Computed values

Within r²SCAN, an In atom (bonded to 5 O and 1 H; to 5 O without the defect; 1.86 Å from the defect) at interstitial H (charge -1; as H on metal; nearest metals Ga at 1.8 Å, In at 1.9 Å, Ga at 2.8 Å, In at 3.1 Å and In at 3.3 Å) in amorphous In-Ga-Zn-O (In:Ga:Zn = 2:2:1) (remark: such values missed their lab check, which had only other elements; a learned potential made the glass; usually not the lowest form at this charge) is found to have a ¹¹⁵In nuclear quadrupole coupling constant (C_Q) of -230 MHz and a quadrupolar asymmetry parameter η<sub>Q</sub> of 0.58. CH<sub>3</sub>CH(CH<sub>3</sub>)NCHCH<sub>3</sub> adspecies on the Si termination of CoSi<sub>2</sub>(111) was studied in RPBE//rev-vdW-DF2 (remark: the same calculation in rev-vdW-DF2 missed its lab check), where its energy of adsorption (negative = exothermic) equals 0.18 eV and its formation energy w.r.t. CH<sub>4</sub>(g) + NH<sub>3</sub>(g) + H<sub>2</sub>(g) equals 5.41 eV. Within r²SCAN, chromium-doped wurtzite AlN (8.33% of cation sites) (stress-free, one Al<sub>44</sub>Cr<sub>4</sub>N<sub>48</sub> SQS, homogeneous ferroelectric reversal along the path through the layered-hexagonal nonpolar reference) (remark: not checked against measurements; an electronic state is unsure) is found to have a polarization switching barrier of 169.5 meV per formula unit, a total energy change on polarization reversal with the dopant configuration frozen of -0.1 meV per formula unit and a spontaneous polarization P<sub>s</sub> (half the switched charge along c) of 130.2 μC cm⁻². the reaction Ru(cymene)(chd)* + O* → Ru(chd)* + cyclo[C(CH(CH3)2)CHCHC(CH3)(O)CHCH]* on Ru(10-15) (chd: 1,3-cyclohexadiene, cymene: p-cymene) was studied in harmonic transition-state theory on rev-vdW-DF2 (remark: this method missed its lab check on barriers; the barrier may be far too high, as the path may not begin at the reactant's lowest pose), where its log10 of the forward rate constant in s⁻¹ at 200 °C, per site at unit coverages equals -17.6, its log10 of the forward rate constant in s⁻¹ at 300 °C, per site at unit coverages equals -12.3, its log10 of the forward rate constant in s⁻¹ at 400 °C, per site at unit coverages equals -8.6 and its log10 k<sub>b</sub> (s⁻¹ per site, unit coverages) at 300 °C equals -5.1. Within LDA, wurtzite Zn<sub>0.67</sub>Mg<sub>0.33</sub>O doped with Y (4.17% of cation sites), charge-compensated by cation vacancies (2.08% of cation sites) (cell and ions relaxed to zero stress, one Zn<sub>29</sub>Mg<sub>16</sub>Y<sub>2</sub>O<sub>48</sub> SQS cell, single ferroelectric domain) (remark: not checked against measurements) is found to have an elastic tensor component C<sub>11</sub> of 198 GPa, an elastic tensor component C<sub>12</sub> of 123 GPa, an elastic tensor component C<sub>13</sub> of 106 GPa, an elastic tensor component C<sub>33</sub> of 171 GPa and an elastic tensor component C<sub>44</sub> of 42 GPa. one Ga adatom on freestanding monolayer h-BN with a ring vacancy of six atoms whose 6 edge atoms each bear one H (at its adsorption site) was studied in r2SCAN+rVV10 (remark: this method missed its lab check), where its out-of-plane distance from the centre plane of the sheet equals 1.89 Å. the gas-phase reaction ZnMe(NMe2) → ZnHMe + MeN=CH2 was studied in transition-state theory on PBE0-D3(BJ) (remark: not checked against measurements), where its log10[k∞(200 °C)/s⁻¹] equals -6.0, its log10[k∞(300 °C)/s⁻¹] equals -2.5 and its log10[k∞(400 °C)/s⁻¹] equals -0.1. Within HSE, Na on the Si site (Na<sub>Si</sub>) in 3C-SiC (F-43m, #216) (remark: a charge may not be stable) is found to have a (2−/1−) double acceptor level above the valence band of 1.93 eV and a (2−/1−) double acceptor level below the conduction band of 0.30 eV. Within ωB97M-V//r2SCAN+rVV10, Zr(NMe2)4 adsorbed on bare InP(110) (molecular adsorption, coverage 0.68 nm⁻²) (remark: the same calculation in r2SCAN+rVV10 missed its lab check) is found to have an adsorption energy, defined as E(adsorbate/surface) − E(surface) − E(free adsorbate) of -2.39 eV. a free-standing (01-12)-cut membrane of corundum-structured Ga<sub>2</sub>O<sub>3</sub> (R-3c) comprising 8 cationic layers (indexed with a = 5.0 Å, b = 5.0 Å, c = 13.4 Å, coverage of 1 H<sub>2</sub>O per 27 Å² on each surface) was studied in r2SCAN+rVV10 (remark: not checked against measurements; sensitive to the arrangement of H; the k-mesh can miss a band edge), where its mean IE of the two faces equals 6.74 eV, its electron affinity averaged over both surfaces equals 3.56 eV and its computed VBM–CBM gap (counting any surface states) equals 3.2 eV. Within r2SCAN on HSE06 geometries, an oxygen–titanium divacancy (Va<sub>O</sub>–Va<sub>Ti</sub>) in rutile (TiO<sub>2</sub>) (charge -1, spin 1/2, about C1 symmetry, nucleus: Ti with 6 O at 1.84 to 2.15 Å, 3.23 Å from the atom with the most spin) (remark: this charge is never the stable one) is found to have a C<sub>Q</sub>(⁴⁷Ti) of -13.4 MHz and a N↑ − N↓ in the atom's Voronoi cell of -0.001 electrons. A hydroxyl's O at interstitial H (charge +1) in amorphous gallium zinc oxide with an atomic Ga:Zn ratio of 5:1 was studied in HSE06 on r2SCAN geometries (remark: such values missed their lab check; a learned potential made the glass; some sites include a lasting rearrangement of the glass), where its mean magnitude of the ¹⁷O quadrupolar coupling constant C_Q over 8 sites equals 6.17 MHz, its lower end of the range of ¹⁷O C_Q magnitudes across 8 sites equals 4.39 MHz, its upper end of the range of ¹⁷O C_Q magnitudes across 8 sites equals 8.03 MHz and its standard deviation (1σ) of the magnitude of the ¹⁷O quadrupolar coupling constant C_Q over 8 sites equals 1.12 MHz. Within r²SCAN, an O atom (bonded to 2 Ga and 1 Zn at 1.93 to 2.02 Å) in amorphous In-Ga-Zn-O (In:Ga:Zn = 4:1:1) (quenched, defect-free, sample ID 1) (remark: such values missed their lab check; a learned potential made the glass) is found to have a ¹⁷O quadrupolar coupling constant C_Q of 3.66 MHz and a quadrupolar asymmetry parameter η<sub>Q</sub> of 0.81. gaseous CrCp (name: (cyclopentadienyl)chromium) was studied in B2GP-PLYP-D3(BJ)//ωB97X-D3(BJ) (remark: not checked against measurements), where its vertical first electron affinity equals 0.78 eV, its electron affinity E(optimized neutral) − E(optimized anion) equals 0.87 eV and its anion vertical electron detachment energy (VEDE) equals 0.97 eV. the transformation of surface-bound Ta(NH)Cl<sub>5</sub> into surface-bound Ta(HCl)NCl<sub>4</sub> on the nitrogen-terminated (10-11) face of epsilon-TaN was studied in harmonic transition-state theory on rev-vdW-DF2 (remark: this method missed its lab check on barriers; the path may rise further; only an estimate, as no saddle converged), where its log10 of the rate constant of the forward reaction in s⁻¹ at 200 °C equals 3.8, its log10 of the rate constant of the forward reaction in s⁻¹ at 300 °C equals 6.0, its log10 of the rate constant of the forward reaction in s⁻¹ at 400 °C equals 7.5 and its log10 of the reverse rate coefficient in s⁻¹ at 300 °C equals 13.1. (110)-twinned MnP-type NiSi with Si replaced by Cl at the twin boundary (solute coverage 2.94 atoms/nm²) was studied in LAK + Landauer transport (remark: the same calculation in r2SCAN missed its lab check on pure metals' clean boundaries), where its excess specific resistance relative to the clean boundary equals 0.84 fΩ m², its area-specific resistance equals 2.02 fΩ m², its mean probability of electron backscattering at the interface equals 54.8 % and its Landauer conductance per unit area equals 0.2712 ×10¹⁵ S/m². F on O's site in amorphous Ga-Zn oxide (Ga:Zn = 2:1) (at an O site originally bonded to Ga at 1.85 Å, Ga at 1.92 Å, Zn at 2.20 Å, Zn at 2.24 Å) was studied in r²SCAN (remark: a learned potential made the glass; not checked against measurements; one site in one model; may include the glass's own relaxation; includes a lasting rearrangement of the glass), where its (1−/1+) transition level below the conduction band equals -0.88 eV. Within B2GP-PLYP-D3(BJ)//ωB97X-D3(BJ), the gas-phase DI channel e⁻ + SnCl<sub>2</sub>Br<sub>2</sub> → 2e⁻ + SnCl<sub>2</sub>Br⁺ + Br (remark: not checked against measurements) is found to have a thermodynamic threshold energy at 0 K of 11.49 eV. Tricarbonyl(cycloheptatriene)molybdenum adsorbed on a full inhibitor layer of butanal (bound by butanal → C4H7O* + ½ H2; 5.6 per nm²), less one molecule per cell, on bare TiN(100) (1.78 nm² cell, gas at 10 Pa) was studied in transition-state theory on r2SCAN+rVV10 (remark: not checked against measurements; with estimated vibrations), where its log10 of the equilibrium site occupancy (fraction of sites) by the intact molecule at 250 °C, neglecting reactions equals -8.5. Within r²SCAN, substitutional Bi on the Cu site at the maximum of the generalized stacking fault energy (GSFE) curve for 1/6[11-2] slip on the (111) plane in Cu (Fm-3m, #225) (remark: not checked against measurements) is found to have a ΔE<sub>seg</sub> (site adjacent to the fault plane, nearest position, negative = segregation favored) of -0.226 eV and a Δγ per 1% of sites (dilute random solution estimate) of -12.5 mJ/m². A N interstitial defect (N<sub>i</sub>) in monoclinic ZrO<sub>2</sub> (P2<sub>1</sub>/c, #14) was studied in r²SCAN, where its Bader charge on N for defect charge state q = +3 equals 0.49 e, its Bader charge on N for defect charge state q = +2 equals 0.18 e, its Bader charge on N for defect charge state q = +1 equals -0.16 e, its Bader charge on N for defect charge state q = 0 equals -0.54 e and its Bader charge on N for defect charge state q = -1 equals -0.90 e. Ru adatom on free-standing monolayer 2H-MoTe<sub>2</sub> was studied in rev-vdW-DF2 (remark: the same atoms are lower as another defect; not checked against measurements), where its formation energy in the 0 charge state from hcp Ru equals 4.13 eV. Within HISS, a N3≡Ga• dangling bond near the Si<sub>3</sub>N<sub>4</sub>/GaN polar-face interfaces (0.6 Å into the GaN from interface 1, the Ga face, (0001), of GaN against Si3N4, total charge +1, reaction: Ga-H + H on an anion → bare Ga + H2) (remark: one path at one site in one model; not checked against measurements) is found to have a ΔE‡ (forward) of 0.46 eV, an activation energy for the reverse reaction, E<sub>a</sub>,r of 1.11 eV and an E<sub>FS</sub> − E<sub>IS</sub> of -0.65 eV. Within rev-vdW-DF2, SiH<sub>3</sub>SiH<sub>2</sub> adspecies on the Si termination of Mo<sub>3</sub>Si(110) (remark: an adsorbate has partly split) is found to have a sum of net atomic Bader charges over the adsorbate of -0.42 e, an adsorbate-induced work function change, one adsorbate per 1.35 nm² of -0.13 eV and a maximum harmonic vibrational wavenumber of the adsorbate of 2136 cm^-1.